DFT results

We ran LDA on Mg-substituted polar orthorhombic HfO2 with Mg on 3.12% of cation sites and 1.56% of the O sites vacant to compensate it ((111) thin film under +2% biaxial strain, one quasirandom Hf31MgO63 supercell) (remark: not checked against measurements) and found that its lattice constant a is 5.220 Å, its lattice constant b is 5.020 Å and its lattice constant c is 5.036 Å.